Calculated properties

The reaction O-H* + HfCl4 → O-HfCl3* + HCl at a full inhibitor layer of aniline (bound by aniline + OH* → C6H6N* + H2O; 3.6 per nm²), less one molecule per cell, on wurtzite-type CoO(0001) surface with a bridging OH coverage of 5.7 nm⁻² (model of the native oxide of Co) (1.40 nm² cell, gas at 10 Pa) was studied in transition-state theory on HSE06-D3(BJ)//r2SCAN+rVV10 (remark: not checked against measurements; from a constrained structure, not a true saddle; the true top may be higher; with estimated vibrations), where its log10 of the site-normalized net reaction rate in s⁻¹ at 150 °C, with competing channels neglected equals -0.3, its log10 of the site-normalized net reaction rate in s⁻¹ at 250 °C, with competing channels neglected equals 2.2 and its log10 of the site-normalized net reaction rate in s⁻¹ at 350 °C, with competing channels neglected equals 3.7. Within DFT-PBEsol, the band of the bend of OH bonded to two Zr (the lower in wavenumber of 2 such; 3 modes per cell) on hydroxylated monoclinic ZrO2(-111) slab carrying 2.3 terminal OH groups, 2.3 bridging OH groups and 2.3 H2O molecules per square nanometer (1.3 nm² cell) (remark: not checked against measurements) is found to have a per-cell infrared absorption intensity for light polarized normal to the surface of 110 km/mol. A surface Ru atom (bonded to 9 Ru, and to Ta of the adsorbate; 0.1 Å above the adsorbate-free surface's top heavy atom) beside reacted Ta(NMe2)5 (split into C8H24N4Ta (on Ru) and C2H6N (on Ru)) on adsorbate-free Ru(0001) (coverage 0.99 per nm²) was studied in r2SCAN on r2SCAN+rVV10 geometries (remark: other products may be lower), where its ground-state Bader charge of Ru equals -0.36 e and its QTAIM charge of Ru in the presence of the core hole, including the hole's charge equals -0.61 e. Si on P's site in free-standing monolayer phosphorene was studied in rev-vdW-DF2, where its charge state with the lowest formation energy at midgap E_F equals 0.00 e. Within ωB97M-V/SMD//B3LYP-D4 with no outer waters, the aqueous conversion of [Pb(OH)(H2O)4]⁺ (roughly square pyramidal, singlet) to [Pb(OH)(H2O)]⁺ (bent, singlet) (balanced by liquid water) (remark: not checked against measurements) is found to have a standard free energy change ΔG° at 25 °C of -2.7 kJ/mol. Al(C2H5)2(acac) adsorbed on Al-terminated θ-CuAl2(001) (acac: acetylacetonate) was studied in rev-vdW-DF2, where its shortest O-Al distance (adsorbate O, surface Al) equals 1.88 Å, its shortest C-Al distance (adsorbate C, surface Al) equals 2.14 Å, its longest intra-adsorbate Al-C bond length equals 1.99 Å, its maximum C–C bond distance in the adsorbate equals 1.54 Å, its longest intra-adsorbate Al-O bond length equals 1.92 Å and its longest intra-adsorbate C-O bond length equals 1.50 Å. Within ωB97M-V/SMD//B3LYP-D4, the aqueous cleavage of the Ge-Si bond of GeH(SiH3)(OH)-SiH3 (a cluster model of SiGe) by HF (3 further explicit waters, etchant at 1 mol/L, associative path) (remark: this method missed its lab check; ωB97M-V's barriers for Ge and SiGe are far above those from measured etch rates) is found to have a ΔG‡ at 25 °C (maximum rise in G from the reactants or any prior minimum) of 156.5 kJ/mol, a log10 of the pseudo-first-order Eyring rate constant per bond in s⁻¹ at 25 °C and 1 mol/L etchant of -14.6 and a per-bond log_10(k_TST/L mol⁻¹ s⁻¹) at 25 °C in the dilute limit of -14.6. Within RPBE//rev-vdW-DF2, the reaction Rh(cod)(Cp)* → Rh(cyclo[CCHCHCHCH])(cod)* + H* on Rh(111) precovered with 5.1 O per nm² (1.57 nm² cell, cod: 1,5-cyclooctadiene) (remark: the barrier may be too high, as the path starts above the reactants' lowest state; the reactant is unbound in this method, so this means little) is found to have an activation barrier relative to the adsorbed reactant of 0.73 eV.